Calculated properties

In the lab, V4AlC3 (P63/mmc) shows a density of 5.16 g/cm³ (theoretical density from lattice parameters). According to r²SCAN, V4AlC3 MAX phase (#194) has a volumetric mass density of 5.33 g/cc, an E_compound − E_competing phases of 13 meV per atom, an E_coh of 6.25 eV/atom and a total density of states (TDOS) at EF of 0.39 per eV per atom.